orthorhombic cadmium zinc telluride Cd$_2$ZnTe$_3$ [No. 71]
functional: OFR2
theoretical bandgap energy: 0.00 eV